Calculated properties

[r2SCAN meta-GGA] interstitial H in amorphous InGaZnO4 (cooled at 270 K/ps), charge -1, as a hydroxyl whose O is bonded to Zn at 1.97 Å, In at 2.29 Å, In at 2.50 Å, with the next O 1.83 Å from H (remark: a learned potential made the glass; this method's wavenumbers just missed their lab check): harmonic O-H stretching frequency = 3269 cm^-1, d(O–H) = 0.987 angstrom, q_Bader(H) = 0.57 e
[r2SCAN meta-GGA] H interstitial in amorphous In-Ga-O (In:Ga = 1:2), charge +1, as a hydroxyl whose O is bonded to Ga at 1.91 Å, In at 2.12 Å, with the next O 1.74 Å from H (remark: a learned potential made the glass; this method's wavenumbers just missed their lab check): harmonic O-H stretching frequency = 3140 cm^-1, d(O–H) = 0.995 angstrom, q_Bader(H) = 0.63 e
[r2SCAN meta-GGA] interstitial H in amorphous In-Sn oxide (In:Sn = 9:1), charge -1, as a hydroxyl whose O is bonded to In at 2.15 Å, In at 2.16 Å, with the next O 1.99 Å from H (remark: a learned potential made the glass; this method's wavenumbers just missed their lab check): harmonic O-H stretching frequency = 3534 cm^-1, d(O–H) = 0.976 angstrom, q_Bader(H) = 0.60 e
[r2SCAN meta-GGA] amorphous indium gallium zinc oxide (In:Ga:Zn = 1:2:1 in atomic ratio) with interstitial hydrogen, charge +1, as a hydroxyl whose O is bonded to Ga at 1.88 Å, In at 2.11 Å, with the next O 1.61 Å from H (remark: a learned potential made the glass; this method's wavenumbers just missed their lab check): harmonic O-H stretching frequency = 2904 cm^-1, d(O–H) = 1.005 angstrom, q_Bader(H) = 0.63 e
[r2SCAN meta-GGA] amorphous indium gallium zinc oxide (In:Ga:Zn = 2:2:1 in atomic ratio) with interstitial hydrogen, charge -1, as a hydroxyl whose O is bonded to Zn at 2.01 Å, In at 2.14 Å, In at 2.54 Å, with the next O 2.03 Å from H (remark: a learned potential made the glass; this method's wavenumbers just missed their lab check): harmonic O-H stretching frequency = 3437 cm^-1, d(O–H) = 0.981 angstrom, q_Bader(H) = 0.61 e
[r2SCAN meta-GGA] interstitial H in amorphous In-Ga-Zn oxide (In:Ga:Zn = 2:1:1), charge +1, as a hydroxyl whose O is bonded to Zn at 2.02 Å, Zn at 2.09 Å, In at 2.17 Å, with the next O 1.68 Å from H (remark: a learned potential made the glass; this method's wavenumbers just missed their lab check): harmonic O-H stretching frequency = 3092 cm^-1, d(O–H) = 0.996 angstrom, q_Bader(H) = 0.61 e
[r2SCAN meta-GGA] H at an interstitial site in a-Ga2O3, charge -1, as a hydroxyl whose O is bonded to Ga at 1.94 Å, with the next O 2.0 Å from H (remark: a learned potential made the glass; this method's wavenumbers just missed their lab check): harmonic O-H stretching frequency = 3616 cm^-1, d(O–H) = 0.971 angstrom, q_Bader(H) = 0.59 e
[r2SCAN meta-GGA] amorphous indium gallium zinc oxide (In:Ga:Zn = 1:1:2 in atomic ratio) with interstitial hydrogen, charge +1, as a hydroxyl whose O is bonded to Zn at 1.95 Å, In at 2.25 Å, with the next O 1.92 Å from H (remark: a learned potential made the glass; this method's wavenumbers just missed their lab check): harmonic O-H stretching frequency = 3410 cm^-1, d(O–H) = 0.982 angstrom, q_Bader(H) = 0.60 e
[r2SCAN meta-GGA] H interstitial in amorphous In-Ga-O (In:Ga = 3:1), charge -1, as a hydroxyl whose O is bonded to In at 2.05 Å, In at 2.12 Å, with the next O 1.57 Å from H (remark: a learned potential made the glass; this method's wavenumbers just missed their lab check): harmonic O-H stretching frequency = 2799 cm^-1, d(O–H) = 1.009 angstrom, q_Bader(H) = 0.62 e
[r2SCAN meta-GGA] H interstitial in amorphous In-Zn-O (In:Zn = 2:1), charge -1, as a hydroxyl whose O is bonded to Zn at 1.98 Å, In at 2.21 Å, with the next O 1.91 Å from H (remark: a learned potential made the glass; this method's wavenumbers just missed their lab check): harmonic O-H stretching frequency = 3433 cm^-1, d(O–H) = 0.980 angstrom, q_Bader(H) = 0.58 e
[r2SCAN meta-GGA] amorphous indium gallium zinc oxide (In:Ga:Zn = 1:1:4 in atomic ratio) with interstitial hydrogen, charge -1, as a hydroxyl whose O is bonded to Zn at 1.99 Å, Zn at 2.03 Å, with the next O 2.36 Å from H (remark: a learned potential made the glass; this method's wavenumbers just missed their lab check): harmonic O-H stretching frequency = 3689 cm^-1, d(O–H) = 0.969 angstrom, q_Bader(H) = 0.57 e
[r2SCAN meta-GGA] amorphous indium gallium zinc oxide (In:Ga:Zn = 3:1:2 in atomic ratio) with interstitial hydrogen, charge -1, as a hydroxyl whose O is bonded to Zn at 2.08 Å, In at 2.27 Å, In at 2.31 Å, with the next O 2.08 Å from H (remark: a learned potential made the glass; this method's wavenumbers just missed their lab check): harmonic O-H stretching frequency = 3553 cm^-1, d(O–H) = 0.976 angstrom, q_Bader(H) = 0.59 e
[r2SCAN meta-GGA] H interstitial in amorphous Sn-Zn-O (Sn:Zn = 1:2), charge +1, as a hydroxyl whose O is bonded to Sn at 2.09 Å, Sn at 2.11 Å, with the next O 1.48 Å from H (remark: a learned potential made the glass; this method's wavenumbers just missed their lab check): harmonic O-H stretching frequency = 2574 cm^-1, d(O–H) = 1.024 angstrom, q_Bader(H) = 0.64 e
[r2SCAN meta-GGA] interstitial H in amorphous In-Ga-Zn oxide (In:Ga:Zn = 1:4:1), charge +1, as a hydroxyl whose O is bonded to Ga at 1.90 Å, Ga at 2.05 Å, with the next O 1.99 Å from H (remark: a learned potential made the glass; this method's wavenumbers just missed their lab check): harmonic O-H stretching frequency = 3394 cm^-1, d(O–H) = 0.984 angstrom, q_Bader(H) = 0.62 e
[r2SCAN meta-GGA] H interstitial in amorphous Ga-Zn-O (Ga:Zn = 2:1), charge +1, as a hydroxyl whose O is bonded to Ga at 1.88 Å, Zn at 2.02 Å, with the next O 1.97 Å from H (remark: a learned potential made the glass; this method's wavenumbers just missed their lab check): harmonic O-H stretching frequency = 3464 cm^-1, d(O–H) = 0.980 angstrom, q_Bader(H) = 0.61 e
[r2SCAN meta-GGA] H at an interstitial site in a-In2O3, charge -1, as a hydroxyl whose O is bonded to In at 2.16 Å, In at 2.22 Å, In at 2.53 Å, with the next O 1.57 Å from H (remark: a learned potential made the glass; this method's wavenumbers just missed their lab check): harmonic O-H stretching frequency = 2877 cm^-1, d(O–H) = 1.006 angstrom, q_Bader(H) = 0.62 e
[r2SCAN meta-GGA] amorphous indium gallium zinc oxide (In:Ga:Zn = 10:1:1 in atomic ratio) with interstitial hydrogen, charge +1, as a hydroxyl whose O is bonded to In at 2.29 Å, In at 2.34 Å, In at 2.43 Å, with the next O 2.41 Å from H (remark: a learned potential made the glass; this method's wavenumbers just missed their lab check): harmonic O-H stretching frequency = 3600 cm^-1, d(O–H) = 0.974 angstrom, q_Bader(H) = 0.57 e
[r2SCAN meta-GGA] H interstitial in amorphous In-Zn-O (In:Zn = 5:1), charge -1, as a hydroxyl whose O is bonded to Zn at 1.91 Å, In at 2.10 Å, with the next O 1.56 Å from H (remark: a learned potential made the glass; this method's wavenumbers just missed their lab check): harmonic O-H stretching frequency = 2834 cm^-1, d(O–H) = 1.005 angstrom, q_Bader(H) = 0.62 e
[r2SCAN meta-GGA] amorphous indium gallium zinc oxide (In:Ga:Zn = 4:2:3 in atomic ratio) with interstitial hydrogen, charge -1, as a hydroxyl whose O is bonded to Zn at 2.12 Å, In at 2.24 Å, In at 2.31 Å, with the next O 1.6 Å from H (remark: a learned potential made the glass; this method's wavenumbers just missed their lab check): harmonic O-H stretching frequency = 3040 cm^-1, d(O–H) = 0.996 angstrom, q_Bader(H) = 0.60 e
[r2SCAN meta-GGA] amorphous indium gallium zinc oxide (In:Ga:Zn = 2:1:3 in atomic ratio) with interstitial hydrogen, charge -1, as a hydroxyl whose O is bonded to Zn at 2.12 Å, In at 2.24 Å, In at 2.26 Å, with the next O 1.62 Å from H (remark: a learned potential made the glass; this method's wavenumbers just missed their lab check): harmonic O-H stretching frequency = 2892 cm^-1, d(O–H) = 1.005 angstrom, q_Bader(H) = 0.61 e
[r2SCAN meta-GGA] H interstitial in amorphous In-Ga-O (In:Ga = 1:5), charge +1, as a hydroxyl whose O is bonded to Ga at 1.84 Å, Ga at 1.89 Å, with the next O 1.52 Å from H (remark: a learned potential made the glass; this method's wavenumbers just missed their lab check): harmonic O-H stretching frequency = 2553 cm^-1, d(O–H) = 1.026 angstrom, q_Bader(H) = 0.65 e
[r2SCAN meta-GGA] interstitial H in amorphous In-Ga-Zn oxide (In:Ga:Zn = 2:3:1), charge -1, as a hydroxyl whose O is bonded to Ga at 2.02 Å, Ga at 2.04 Å, Ga at 2.23 Å, with the next O 2.46 Å from H (remark: a learned potential made the glass; this method's wavenumbers just missed their lab check): harmonic O-H stretching frequency = 3631 cm^-1, d(O–H) = 0.969 angstrom, q_Bader(H) = 0.55 e
[r2SCAN meta-GGA] H interstitial in amorphous Ga-Zn-O (Ga:Zn = 5:1), charge -1, as a hydroxyl whose O is bonded to Ga at 1.97 Å, Ga at 2.22 Å, Zn at 2.22 Å, with the next O 1.89 Å from H (remark: a learned potential made the glass; this method's wavenumbers just missed their lab check): harmonic O-H stretching frequency = 3613 cm^-1, d(O–H) = 0.972 angstrom, q_Bader(H) = 0.60 e
[r2SCAN meta-GGA] H interstitial in amorphous Ga-Zn-O (Ga:Zn = 1:2), charge +1, as a hydroxyl whose O is bonded to Zn at 2.00 Å, Zn at 2.11 Å, Ga at 2.32 Å, with the next O 2.45 Å from H (remark: a learned potential made the glass; this method's wavenumbers just missed their lab check): harmonic O-H stretching frequency = 3700 cm^-1, d(O–H) = 0.970 angstrom, q_Bader(H) = 0.59 e